a water molecule added to amorphous gallium–zinc oxide (Ga:Zn = 5:1), either intact or as two hydroxyl groups (mean over sites beside voids) was studied in r2SCAN meta-GGA (remark: a learned potential made the glass; not checked against measurements, and a related check on crystals missed), where its energy of the hydroxyl pair with respect to the undissociated molecule equals -0.04 eV.
Within HSE06 (relaxed in HSE06), a water molecule added to amorphous indium–gallium oxide (In:Ga = 1:5), either intact or as two hydroxyl groups (at a site beside a void where it rests at charge 0 as two hydroxyls, with O bonded to Ga at 1.97 Å, Ga at 2.12 Å, and O bonded to Ga at 1.93 Å, In at 2.17 Å) (remark: a learned potential made the glass; not checked against measurements, and a related check on crystals missed; one site in one model) is found to have an energy of the hydroxyl pair with respect to the undissociated molecule of -0.16 eV.